Simulation summary

RbPS2 (Cc) | rev-vdW-DF2 (remark: doubtful) | mean electron mass: 1.69 electron masses
YSc2InN4 (Cmmm) | WC | mean electron mass: 0.29 electron masses
CsNaCdTe2 (I-4m2) | BLYP | mean electron mass: 0.17 electron masses
K2V2Br5Cl (Amm2) | HISS (remark: not the ground state) | mean electron mass: 0.51 electron masses
Zn3In2Se6 (R3) | LDA+U | mean electron mass: 0.10 electron masses
Ba2SiS4 (P2_1/m) | AM05 | mean electron mass: 1.06 electron masses
YInSe2 (R-3m) | DFT-r2SCAN | mean electron mass: 0.71 electron masses
Rb2PdF2Cl2 (Pmm2) | AM05 (remark: doubtful) | mean electron mass: 1.59 electron masses